When a Re_Ga center in Ga₇AlAs₈ (gallium aluminum arsenide) (F-43m) (chemically ordered alloy, 4a site, 4 As neighbors, mean bond length 2.46 Å) is calculated with r²SCAN with HSE06 band edges (remark: such peaks were too low in GaN), the peak emission energy E_em for electron capture at charge +1 (if radiative) is 1.07 eV.

When the (P_Si–Mg_Si) defect complex in α-quartz SiO₂ (net magnetization 0 μB (q = +1), 1 μB (q = 0), metastable geometry for q = 0) is calculated with HISS (remark: it has rearranged away from the named sites; a lower electronic state was found; one vibration describes it poorly; such barriers missed their lab check, and real ones can be far lower), the Marcus electron-capture barrier, q = +1 is 0.29 eV, the classical h⁺ capture barrier (CCD curve crossing, q_initial = 0) is 1.21 eV and the Marcus barrier for hole capture in charge state 0 is 0.43 eV.

We ran r2SCAN on interstitial P in TiAl3 (I4/mmm) (most stable site, P next to 5 Al and 4 Ti, host Al displaced off the lattice sites) and found that its d_min(P-Al) is 2.27 Å, its d_min(P-Ti) is 2.81 Å and its off-centre distance of phosphorus from the closest ideal aluminum site (vacated) is 1.20 Å.

We ran r²SCAN+rVV10 on an isolated slab with 6 metal-atom layers built from bulk antipolar Pbca ZrO₂ in the (001) orientation (Miller indices based on a 10.1 × 5.3 × 5.1 Å unit cell, unpassivated, 2 Gd_Zr + 1 V_O per 53 Å² cell, Gd in the surface cation layer) (remark: not checked against measurements; includes a lasting rearrangement of the host; the k-mesh can miss a band edge; 4f levels left out) and found that its ionization energy of the surface near the dopants is 6.77 eV, its ionization potential on the side away from the dopants is 6.85 eV, its electron affinity (EA) at the face closest to the dopants is 3.03 eV, its electron affinity of the far surface is 3.11 eV and its calculated E_g (counting any surface states) is 3.74 eV.

When the gas-phase reaction SiF₃CH₃ + HF → SiF₄ + CH₄ is calculated with ωB97X-D3(BJ), the d(Si-C) for the reacting bond of reactant 1 is 1.83 Å, the Si–C Mayer bond order in the first reactant (reacting bond) is 1.18, the Hirshfeld atomic charge on silicon in reactant 1 is 0.59 e, the length of the reacting H–F bond in the second reactant is 0.93 Å and the Mayer bond order of the reacting H-F bond in the second reactant is 0.97.

We ran rev-vdW-DF2//r²SCAN+rVV10 on the etch reaction SrF2(s) + CO(g) → SrF2(CO)(g) of bulk SrF2 (Fm-3m) (remark: only r2SCAN+rVV10 has a lab check's verdict) and found that its total reaction energy per atom removed is 3.89 eV.

When an O atom (bonded to 3 In and 1 Zn at 2.04 to 2.24 Å) in amorphous ternary oxide containing indium and zinc in a mole ratio of 5 to 1 (melt-quench model no. 5, without defects) is calculated with HSE06 on r²SCAN geometries (remark: such values missed their lab check; a learned potential made the glass), the ¹⁷O quadrupolar coupling constant C_Q is 3.35 MHz.

When the gas-phase ligand exchange NiCl₂ + CH₃C(O)OH → Ni(CH₃C(O)O)Cl + HCl is calculated with transition-state theory with Eckart tunneling on ωB97M-V//ωB97X-D3(BJ) (remark: this method missed its lab check on rates; overstated, as the saddle lies below the reactants), the common logarithm of the high-pressure limiting rate coefficient in cm³ molecule⁻¹ s⁻¹ at 100 °C is -9.7, the common logarithm of the high-pressure limiting rate coefficient in cm³ molecule⁻¹ s⁻¹ at 200 °C is -10.2, the common logarithm of the high-pressure limiting rate coefficient in cm³ molecule⁻¹ s⁻¹ at 300 °C is -10.7 and the common logarithm of the high-pressure limiting rate coefficient in cm³ molecule⁻¹ s⁻¹ at 400 °C is -11.0.

When the reaction Ru(CO)4* → Ru(CO)3* + CO* on Ru/Si-terminated CsCl-type RuSi(110) precovered with 16.5 Ru per nm² (supercell area of 0.97 nm²) is calculated with r²SCAN+rVV10//rev-vdW-DF2 (remark: the same calculation in rev-vdW-DF2 missed its lab check on clean surfaces' barriers; the program warned about an electronic state), the transition-state energy referenced to the vapor-phase reactant is -6.29 eV.

When a surface O atom (bonded to H and 2 Hf, and to Ti of the adsorbate; 0.1 Å above the adsorbate-free surface's top heavy atom) beside the adsorbed product of the step O-H* + Ti(OiPr)4 → O-Ti(OiPr)3* + iPrOH on hydroxylated m-HfO₂(001) slab with 7.6 bridge-bonded OH per nm² of surface (θ = 0.95 nm⁻²) is calculated with r²SCAN ΔSCF on r²SCAN+rVV10 geometries (remark: its lab check passed, but had no case like this; the product may have lower forms), the O 1s core-level binding energy (CLBE, from the surface's pre-adsorption vacuum level, aligned to one measured peak) is 537.23 eV, the oxygen 1s core-electron binding energy shift (ΔCEBE) from the same level in the substrate is 1.92 eV, the ΔBE_initial(O 1s) vs. substrate peak is 1.05 eV and the final-state contribution to the O 1s core-level shift relative to the substrate peak is 0.87 eV.

When one N2 molecule in glassy Zr₂Al₂O₇ (at one cell's bottleneck, in a ring of 3 Al, 2 Zr and 5 O atoms, centred 0.52 Å from the nearest atom of the undisturbed glass, closest contact N to O 2.16 Å) is calculated with rev-vdW-DF2 on r²SCAN+rVV10 geometries (remark: not checked against measurements; a learned potential made the glass; bonds of the glass change; for the intact gas, which may also react with the glass), the energy barrier for permeation from the gas phase to the highest saddle point on the most favourable path through the glass is 4.36 eV and the diffusion activation energy E_D (maximum along the most favourable pathway through the glass, measured from the most stable site) is 3.32 eV.

We ran TASK on interstitial carbon close to the interface of Al₂O₃ with the (0001) face of 4H-SiC (d = 4.0 Å into a-Al₂O₃, interface 2 (4H-SiC C face, (000-1)), 1Al+2O bonded at charge +2, 5Al bonded at charge -4) (remark: one site in one model; includes a wider rearrangement of the stack; the defect moves or rebonds away from this site; its depth differs with its charge; the same calculation in HSE06 missed its lab check) and found that its E_t − E_v (-3/-4), 4H-SiC is 2.34 eV.

We ran r2SCAN on an O atom (bonded to 3 In and 1 Zn at 2.05 to 2.24 Å) in amorphous indium gallium zinc oxide with an atomic ratio of In:Ga:Zn = 5:1:6 (melt-quench model no. 6, without defects) (remark: such values missed their lab check; a learned potential made the glass) and found that its ¹⁷O quadrupolar coupling constant C_Q is 2.41 MHz and its η_Q is 0.88.

When a Mgᵢ center in Si (q = +1, point group T_d) is calculated with PBEsol at r²SCAN's lattice (remark: may depend on the cell's size and k-points), the mean Mg–Si distance (defect Mg to 4 Si neighbours) is 2.512 Å.

We ran r²SCAN on HSE06 geometries on Li on Mg's site next to a vacancy of O in MgO (Fm-3m) (charge 0, spin 1/2, about C4v symmetry, nucleus: O with 6 Mg at 2.09 to 2.13 Å, 3.67 Å from the atom with the most spin, mean of 4 alike) (remark: in a test radical the isotropic part was over 25% off the all-electron value) and found that its ¹⁷O isotropic hyperfine coupling constant is -16.0 MHz and its ¹⁷O anisotropic hfi parameter (A∥ − a)/2 is -3.16 MHz.

When the reaction C₂H₂* + O* → CHC* + OH* on the Rh(100) surface is calculated with rev-vdW-DF2, the C-H separation at the saddle point for the dissociating bond is 1.36 Å, the hydrogen-oxygen distance in the activated complex (bond being formed) is 1.34 Å, the rigid-slab imaginary frequency at the first-order saddle point, given as a positive number is 1668 cm-1, the Bader charge on the adsorbate in the transition state (net) is -0.96 e and the ZPE correction to E_a,fwd is -0.13 eV.

We ran rev-vdW-DF2//r²SCAN+rVV10 on the reaction O-SnBr3* + H2O → O-SnBr2(OH)* + HBr (co-reactant's ligand exchange; following O-H* + SnBr4 → O-SnBr3* + HBr; the grafted Sn is bonded to one O and one OH of the surface) on hydroxylated rutile SnO₂(110) with 4.7 terminal OH and 4.7 μ-OH per nm² (1.29 nm² supercell) (remark: r2SCAN+rVV10 missed its lab check on barriers; sensitive to the slab's thickness) and found that its activation barrier relative to the adsorbed state is 0.93 eV, its saddle-point energy relative to the separated reactants is 0.29 eV, its reverse activation energy from the adsorbed products is 0.07 eV and its ΔE‡_overall, largest rise from any state to a subsequent one, desorption step included is 1.13 eV.

When an O vacancy near the interface of La-doped HfO₂/SiO₂ on Si(001) (0.3 Å into the amorphous SiO2 from interface 3, the second interface of SiO2 with HfO2, total charge 0, reaction: the O vacancy + H2 → 2 H on its cations) is calculated with HISS (remark: one path at one site in one model; not checked against measurements), the forward reaction barrier is 0.20 eV, the backward barrier is 1.58 eV and the reaction energy ΔE_r (E_FS − E_IS) is -1.38 eV.

We ran optB88-vdW//rev-vdW-DF2 on MoO2I2 adsorbed on Mo(321) precovered with 5.4 I per nm² (1.11 nm² cell) (remark: the same calculation in rev-vdW-DF2 missed its lab check on clean surfaces; the layer rearranges into a higher form than its reference, and a lower one may exist) and found that its surface binding energy of the adsorbate, E_b (negative if bound) is -3.80 eV.

We ran PBEsol on vacancy-assisted diffusion of substitutional N on C sites in diamond (C) (path: the lowest for long-range travel, charge -1) (remark: a change of spin could lower the barrier) and found that its migration barrier E_m is 6.22 eV.

When Zn-precovered Ru(0001) (15.7 Zn per nm²) with adsorbed RuOF₄ (supercell area of 1.02 nm²) is calculated with rev-vdW-DF2 (remark: this method missed its lab check on clean surfaces; an adsorbed state may be short-lived), the surface binding energy of the adsorbate, E_b (negative if bound) is -2.80 eV.

When the etch step (*Ge)2(*SiH)Ge• + CH3F(g) → (*Ge)2(*SiH)GeF + CH3(g) (the dangling bond taking F from CH3F) on (2×1)-reconstructed Si₀.₅Ge₀.₅(100) surface with each dimer atom terminated by one hydrogen atom (cell area 1.22 nm²) is calculated with HSE06-D3(BJ)//r²SCAN+rVV10 (remark: not checked against measurements; one random arrangement of the alloy), the adsorption energy E_ads before reaction (negative = exothermic) is -0.21 eV, the energy of reaction for infinitely separated reactants and products is 0.12 eV, the energy of the adsorbed products relative to the separated reactants is -0.04 eV and the desorption energy E_des of the volatile product is 0.16 eV.

When an O atom (bonded to 2 In and 2 Zn; 3.06 Å from the defect) at interstitial H (charge -1; as H on metal; nearest metals Zn at 1.6 Å, Zn at 1.7 Å, Zn at 2.7 Å, In at 2.9 Å and Zn at 3.2 Å) in amorphous ternary oxide containing indium and zinc in a mole ratio of 1 to 3 is calculated with LAK on r²SCAN geometries (remark: such values missed their lab check; a learned potential made the glass; usually not the lowest form at this charge; includes a lasting rearrangement of the glass), the ¹⁷O quadrupolar coupling constant C_Q is 1.27 MHz.

When an O atom (bonded to 3 In; 3.11 Å from the defect) (the higher in shift of 2 such) at an O vacancy with one H 2.6 Å away (charge -1; as H on metal; the missing O was bonded to 1 In, 1 Ga and 1 Zn; the metals nearest to the vacant site are In at 1.5 Å, Ga at 1.6 Å, Ga at 2.6 Å, Ga at 3.5 Å and Ga at 3.6 Å) in amorphous InGaZnO4 is calculated with r2SCAN (remark: not checked against measurements; a learned potential made the glass; the structure isn't a minimum in HSE06; metals trap two of the electrons, and in HSE06 such forms are almost never as stable as charge +1; without the cell's charged background, about 0.2 eV higher per unit of positive charge; with the core hole its sign may differ), the initial-state O 1s binding energy relative to the average for oxygen in the defect-free film is -0.50 eV and the initial-state O 1s core-level binding energy shift relative to the same atom in the defect-free structure is -0.08 eV.

We ran PBE0-D3(BJ)//ωB97X-D3(BJ) on the reactant complex of the gas-phase oxidative addition Rh(Me-amd)(CO)2 + Cl2 → Rh(Me-amd)Cl2(CO)2 (singlet; Me-amd: N,N'-dimethylacetamidinate) (remark: not checked against measurements) and found that its enthalpy at 298 K with respect to the infinitely separated reactants is -40.4 kJ mol⁻¹.

We ran DD-RSH-CAM on Li on Si's site in Si2CN4 (Aea2) and found that its emission bandwidth at 300 K for electron capture by a center of charge -2 is 0.73 eV.

When gaseous In2(C4H7O3)2(Me)4 in the saturated vapor over solid In2(C4H7O3)2(Me)4 (C4H7O3 has SMILES COC(=O)C(C)[O-]) (molecular crystal, space group P21) is calculated with PBE0-D4//rev-vdW-DF2 (remark: the same calculation in rev-vdW-DF2 missed its lab check on differences between like compounds; melting and decomposition are ignored; this method overstates metal-organics' vapor pressures, on average over tenfold), the mol. frac. at temp. where VP is 1 Torr is 1.

We ran PBEsol on a single Sb adatom at a close-packed step of Nb(110) and found that its minimum Nb distance at the step's foot is 2.80 Å, its QTAIM charge at the foot of the step is -0.73 e and its magnitude of the Hirshfeld spin moment at the step's foot is 0.00 Bohr magnetons.

When the reaction of adsorbed Hf(NH)Br₄ to give adsorbed Hf(HBr)NBr₃ on a slab of HfN(100) terminated by Hf/N is calculated with harmonic transition-state theory on optB88-vdW//rev-vdW-DF2 (remark: the same calculation in rev-vdW-DF2 missed its lab check on barriers; no saddle was found on the path), the log10 k_fwd (s⁻¹) at 200 °C is -9.4, the log10 k_fwd (s⁻¹) at 300 °C is -5.3 and the log10 k_fwd (s⁻¹) at 400 °C is -2.3.

We ran r²SCAN-D4//ωB97X-D3(BJ) on the gas-phase reaction MoH₃Cl + H₂ → MoH₄ + HCl (remark: the same calculation in ωB97M-V missed its lab check on transition metals' reaction enthalpies) and found that its ΔH_rxn at 298 K is 153.8 kJ mol⁻¹.

When the (Y_Al–La_Al) defect complex in α-Al₂O₃ (R-3c) (spin-1 center in the +2 charge state, symmetry close to C1) is calculated with HSE06, the total aluminum spin population is -0.03 electrons, the total lanthanum spin population is 0.05 electrons, the total oxygen spin population is 1.99 electrons and the total yttrium spin population is -0.01 electrons.

We ran HSE06 on r²SCAN geometries on an O atom (bonded to 2 In and 1 Zn at 1.85 to 2.16 Å) in amorphous indium gallium zinc oxide with an atomic ratio of In:Ga:Zn = 2:3:1 (melt-quench model no. 6, without defects) (remark: such values missed their lab check; a learned potential made the glass) and found that its ¹⁷O quadrupolar coupling constant C_Q is 5.37 MHz.